{"formula": "amorphous InGaZnO4", "case": "O atom (bonded to 1 In, 1 Ga and 2 Zn; 3.46 Å from the defect) at interstitial H (charge -1; as H on metal; nearest metals Zn at 1.8 Å, Ga at 1.8 Å, In at 2.1 Å, In at 2.7 Å and Zn at 3.1 Å)", "xc": "LAK on r2SCAN geometries", "remark": "such values missed their lab check; a learned potential made the glass; usually not the lowest form at this charge", "¹⁷O NMR quadrupolar coupling parameter C_Q [MHz]": -1.53}